First-principles data

Compound & Case & Functional & Shortest Th-Ir distance from the solute [Å] & Bader charge of solute Th [e] & Voronoi atomic volume of segregated Th [Å^3] \\
\hline
Th at the Σ11 (113)[1-10] symmetric tilt grain boundary of fcc Ir & lowest-energy site, one solute atom per 0.86 nm² & r2SCAN & 2.79 & 1.75 & 16.8 \\